| crystal | case | functional | remark | result |
|---|---|---|---|---|
| amorphous In-Ga mixed oxide with a molar In-to-Ga ratio of 3:1 | Ga atom (bonded to 5 O at 1.84 to 2.25 Å), defect-free, quenched sample 8 | r²SCAN with semicore states | such values missed their lab check; a learned potential made the glass | ⁷¹Ga quadrupole coupling C_Q (eQV_zz/h) -23.0 MHz |
| amorphous InGaZnO4 of low density (4.75 g/cm³) | Ga atom (bonded to 4 O; 3.07 Å from the defect) at an O vacancy (charge 0; the missing O was bonded to 2 In and 1 Ga; nearest metals Ga at 1.4 Å, In at 2.0 Å, In at 2.0 Å, Ga at 3.1 Å and Zn at 3.1 Å) | HSE06 on r²SCAN geometries | such values missed their lab check; a learned potential made the glass; the sign means little, as η is near 1 | ⁷¹Ga quadrupole coupling C_Q (eQV_zz/h) 17.4 MHz |
| a-InGaZnO (In:Ga:Zn = 2:3:1) | Ga atom (bonded to 5 O; 3.56 Å from the defect) at an O vacancy (charge +2; the missing O was bonded to 1 In, 2 Ga and 1 Zn; nearest metals Zn at 2.2 Å, Ga at 2.3 Å, Ga at 2.3 Å, In at 2.5 Å and Ga at 3.3 Å) | HSE06 on r²SCAN geometries | such values missed their lab check; a learned potential made the glass; includes a lasting rearrangement of the glass | ⁷¹Ga quadrupole coupling C_Q (eQV_zz/h) -8.4 MHz |
| amorphous In-Ga mixed oxide with a molar In-to-Ga ratio of 1:2 | Ga atom (bonded to 4 O; 3.13 Å from the defect) at an O vacancy (charge +2; the missing O was bonded to 2 In and 1 Ga; nearest metals In at 1.6 Å, Ga at 2.6 Å, In at 2.6 Å, Ga at 3.1 Å and Ga at 3.6 Å) | HSE06 on r²SCAN geometries | such values missed their lab check; a learned potential made the glass; includes a lasting rearrangement of the glass | ⁷¹Ga quadrupole coupling C_Q (eQV_zz/h) 25.8 MHz |
| amorphous Ga-Zn oxide (Ga:Zn = 1:1) | Ga atom (bonded to 5 O; 3.86 Å from the defect) at an O vacancy (charge +2; the missing O was bonded to 2 Ga and 1 Zn; nearest metals Zn at 1.8 Å, Ga at 2.0 Å, Ga at 2.4 Å, Ga at 3.0 Å and Zn at 3.2 Å) | HSE06 on r²SCAN geometries | such values missed their lab check; a learned potential made the glass | ⁷¹Ga quadrupole coupling C_Q (eQV_zz/h) 18.3 MHz |
| amorphous In-Ga-Zn oxide (In:Ga:Zn = 1:3:6) | Ga atom (bonded to 4 O; 3.06 Å from the defect) at an O vacancy holding two H (charge +2; as one H on metal and a hydroxyl; the missing O was bonded to 1 Ga and 3 Zn; nearest metals Ga at 1.6 Å, Zn at 2.1 Å, Zn at 2.1 Å, Zn at 2.6 Å and In at 3.4 Å) | HSE06 on r²SCAN geometries | such values missed their lab check; a learned potential made the glass | ⁷¹Ga quadrupole coupling C_Q (eQV_zz/h) -19.4 MHz |
| amorphous Ga-Zn mixed oxide with a molar Ga-to-Zn ratio of 5:1 | Ga atom (bonded to 4 O; 3.74 Å from the defect) at an O vacancy holding one H (charge +1; as H on metal; the missing O was bonded to 3 Ga; nearest metals Ga at 1.8 Å, Ga at 2.1 Å, Ga at 2.9 Å, Ga at 3.1 Å and Ga at 3.7 Å) | LAK on r²SCAN geometries | such values missed their lab check; a learned potential made the glass; includes a lasting rearrangement of the glass | ⁷¹Ga quadrupole coupling C_Q (eQV_zz/h) 8.0 MHz |
| amorphous Ga-Zn mixed oxide with a molar Ga-to-Zn ratio of 2:1 | Ga atom (bonded to 5 O; 3.64 Å from the defect) at interstitial H (charge -1; as H on metal; nearest metals Ga at 1.6 Å, Zn at 2.1 Å, Zn at 2.8 Å, Ga at 2.9 Å and Zn at 3.5 Å) | DFT (r2SCAN) | such values missed their lab check; a learned potential made the glass; usually not the lowest form at this charge; includes a lasting rearrangement of the glass | ⁷¹Ga quadrupole coupling C_Q (eQV_zz/h) 24.8 MHz; EFG tensor asymmetry 0.07 |
| Ga2O3 with an amorphous structure | Ga atom (bonded to 4 O; 3.19 Å from the defect) at an O vacancy holding one H (charge +1; as H on metal; the missing O was bonded to 3 Ga; nearest metals Ga at 1.8 Å, Ga at 2.1 Å, Ga at 2.4 Å, Ga at 3.2 Å and Ga at 3.5 Å) | HSE06 on r²SCAN geometries | such values missed their lab check; a learned potential made the glass | ⁷¹Ga quadrupole coupling C_Q (eQV_zz/h) 16.5 MHz |
| amorphous In-Ga mixed oxide with a molar In-to-Ga ratio of 1:5 | Ga atom (bonded to 6 O at 1.94 to 2.15 Å), defect-free, quenched sample 7 | r²SCAN with semicore states | such values missed their lab check; a learned potential made the glass | ⁷¹Ga quadrupole coupling C_Q (eQV_zz/h) 11.3 MHz |
| a-InGaZnO (In:Ga:Zn = 1:4:1) | Ga atom (bonded to 4 O; 3.97 Å from the defect) at interstitial H (charge -1; as a hydroxyl; nearest metals Ga at 2.5 Å, Zn at 2.7 Å, In at 2.7 Å, Ga at 3.0 Å and In at 3.0 Å) | LAK on r²SCAN geometries | such values missed their lab check; a learned potential made the glass; it may ionize in a larger cell; metals trap two of the electrons, and in HSE06 such forms are almost never as stable as charge +1; includes a lasting rearrangement of the glass; the sign means little, as η is near 1 | ⁷¹Ga quadrupole coupling C_Q (eQV_zz/h) 20.3 MHz |
| amorphous Ga-Zn mixed oxide with a molar Ga-to-Zn ratio of 1:2 | Ga atom (bonded to 4 O at 1.83 to 1.87 Å) (the 3rd highest in coupling of 3 such), defect-free, quenched sample 5 | LAK on r²SCAN geometries | such values missed their lab check; a learned potential made the glass; the sign means little, as η is near 1 | ⁷¹Ga quadrupole coupling C_Q (eQV_zz/h) -8.7 MHz |
| amorphous Ga-Zn mixed oxide with a molar Ga-to-Zn ratio of 1:5 | Ga atom (neighbours O at 1.81, 1.83 and 1.86 Å; H at 1.64 Å; nearest metal Zn at 2.88 Å; 1.64 Å from the defect) at an O vacancy holding two H (charge +2; as one H on metal and a hydroxyl; the missing O was bonded to 1 Ga and 3 Zn; nearest metals Ga at 1.7 Å, Zn at 2.1 Å, Zn at 2.1 Å, Zn at 2.3 Å and Zn at 3.4 Å) | DFT (r2SCAN) | such values missed their lab check; a learned potential made the glass | ⁷¹Ga quadrupole coupling C_Q (eQV_zz/h) 10.8 MHz; EFG tensor asymmetry 0.36 |
| amorphous In-Ga-Zn oxide (In:Ga:Zn = 2:1:3) | Ga atom (bonded to 4 O; 3.95 Å from the defect) at an O vacancy with two H 3.6 and 3.9 Å away (charge +2; as one H on metal and a hydroxyl; the missing O was bonded to 1 In and 3 Zn; the metals nearest to the vacant site are Zn at 1.7 Å, Zn at 2.2 Å, Zn at 2.2 Å, In at 2.5 Å and Zn at 3.0 Å) | HSE06 on r²SCAN geometries | such values missed their lab check; a learned potential made the glass | ⁷¹Ga quadrupole coupling C_Q (eQV_zz/h) 20.9 MHz |
| a-InGaZnO (In:Ga:Zn = 2:1:1) | Ga atom (bonded to 4 O; 3.38 Å from the defect) at interstitial H (charge -1; as a hydroxyl; nearest metals Zn at 2.6 Å, Ga at 2.7 Å, In at 2.7 Å, In at 2.7 Å and Zn at 3.1 Å) | LAK on r²SCAN geometries | such values missed their lab check; a learned potential made the glass; it may ionize in a larger cell; metals trap two of the electrons, and in HSE06 such forms are almost never as stable as charge +1 | ⁷¹Ga quadrupole coupling C_Q (eQV_zz/h) -24.8 MHz |
| amorphous In-Ga oxide (In:Ga = 1:1) | Ga atom (bonded to 5 O; 2.60 Å from the defect) at an O vacancy holding two H (charge +2; as one H on metal and a hydroxyl; the missing O was bonded to 3 Ga; nearest metals Ga at 1.9 Å, Ga at 2.0 Å, Ga at 2.4 Å, In at 3.3 Å and Ga at 3.3 Å) | DFT (r2SCAN) | such values missed their lab check; a learned potential made the glass | ⁷¹Ga quadrupole coupling C_Q (eQV_zz/h) 17.9 MHz; EFG tensor asymmetry 0.78 |
| amorphous In-Ga mixed oxide with a molar In-to-Ga ratio of 2:1 | Ga atom (bonded to 5 O; 3.56 Å from the defect) at an O vacancy holding one H (charge +1; as H on metal; the missing O was bonded to 2 In and 1 Ga; nearest metals In at 1.9 Å, Ga at 2.0 Å, In at 2.5 Å, In at 3.4 Å and In at 3.4 Å) | LAK on r²SCAN geometries | such values missed their lab check; a learned potential made the glass | ⁷¹Ga quadrupole coupling C_Q (eQV_zz/h) 13.9 MHz |
| a-InGaZnO (In:Ga:Zn = 1:3:2) | Ga atom (bonded to 4 O; 3.25 Å from the defect) (the 3rd highest in coupling of 3 such) at interstitial H (charge -1; as a hydroxyl; nearest metals Ga at 2.4 Å, Zn at 2.4 Å, In at 2.7 Å, Ga at 3.0 Å and Ga at 3.0 Å) | LAK on r²SCAN geometries | such values missed their lab check; a learned potential made the glass; metals trap two of the electrons, and in HSE06 such forms are almost never as stable as charge +1; the sign means little, as η is near 1 | ⁷¹Ga quadrupole coupling C_Q (eQV_zz/h) -18.6 MHz |
| amorphous In-Ga-Zn oxide (In:Ga:Zn = 3:1:2) | Ga atom (bonded to 4 O; to 5 O without the defect; 2.14 Å from the defect) at an O vacancy (charge +2; the missing O was bonded to 2 In, 1 Ga and 1 Zn; nearest metals In at 2.0 Å, Ga at 2.1 Å, In at 2.6 Å, Zn at 2.8 Å and Zn at 3.2 Å) | LAK on r²SCAN geometries | such values missed their lab check; a learned potential made the glass; includes a lasting rearrangement of the glass | ⁷¹Ga quadrupole coupling C_Q (eQV_zz/h) 20.3 MHz |
| amorphous In-Ga-Zn oxide (In:Ga:Zn = 2:1:2) | Ga atom (bonded to 4 O; 2.91 Å from the defect) at interstitial H (charge +1; as a hydroxyl; nearest metals Ga at 2.4 Å, Zn at 2.4 Å, Ga at 2.9 Å, Zn at 3.0 Å and In at 3.3 Å) | LAK on r²SCAN geometries | such values missed their lab check; a learned potential made the glass | ⁷¹Ga quadrupole coupling C_Q (eQV_zz/h) 14.3 MHz |
| a-InGaZnO (In:Ga:Zn = 4:1:1) | Ga atom (bonded to 4 O; 2.85 Å from the defect) at interstitial H (charge +1; as a hydroxyl; nearest metals Zn at 2.4 Å, Zn at 2.5 Å, In at 2.6 Å, Ga at 2.6 Å and Ga at 2.8 Å) | HSE06 on r²SCAN geometries | such values missed their lab check; a learned potential made the glass; the sign means little, as η is near 1 | ⁷¹Ga quadrupole coupling C_Q (eQV_zz/h) 11.7 MHz |
| a-InGaZnO (In:Ga:Zn = 5:1:6) | Ga atom (bonded to 4 O at 1.82 to 1.88 Å), defect-free, quenched sample 6 | r²SCAN with semicore states | such values missed their lab check; a learned potential made the glass | ⁷¹Ga quadrupole coupling C_Q (eQV_zz/h) -10.1 MHz |
| amorphous In-Ga-Zn oxide (In:Ga:Zn = 3:2:1) | Ga atom (bonded to 5 O; 2.65 Å from the defect) at an O vacancy (charge 0; the missing O was bonded to 1 In, 2 Ga and 1 Zn; nearest metals In at 1.6 Å, Ga at 1.6 Å, Ga at 2.7 Å, Zn at 3.1 Å and Ga at 3.2 Å) | LAK on r²SCAN geometries | such values missed their lab check; a learned potential made the glass; the structure isn't a minimum in HSE06 | ⁷¹Ga quadrupole coupling C_Q (eQV_zz/h) 27.8 MHz |
| a-InGaZnO (In:Ga:Zn = 5:1:3) | Ga atom (with a share of the trapped electrons; neighbours O at 1.81, 1.86 and 1.89 Å; nearest metal In at 2.66 Å; 2.52 Å from the defect) at an O vacancy holding one H (charge -1; as H on metal; the missing O was bonded to 1 In, 1 Ga and 1 Zn; nearest metals Zn at 1.5 Å, In at 2.1 Å, Ga at 2.5 Å, Zn at 3.3 Å and Zn at 3.4 Å) | HSE06 on r²SCAN geometries | such values missed their lab check; a learned potential made the glass; it may ionize in a larger cell; metals trap two of the electrons, and in HSE06 such forms are almost never as stable as charge +1 | ⁷¹Ga quadrupole coupling C_Q (eQV_zz/h) -15.4 MHz; EFG tensor asymmetry 0.73 |
| a-InGaZnO (In:Ga:Zn = 3:1:1) | Ga atom (bonded to 4 O; 3.91 Å from the defect) at an O vacancy holding two H (charge 0; as two H on metals; the missing O was bonded to 3 In and 1 Zn; nearest metals In at 2.1 Å, In at 2.1 Å, Zn at 2.3 Å, In at 2.5 Å and Zn at 2.9 Å) | DFT (r2SCAN) | such values missed their lab check; a learned potential made the glass | ⁷¹Ga quadrupole coupling C_Q (eQV_zz/h) -8.0 MHz; EFG tensor asymmetry 0.27 |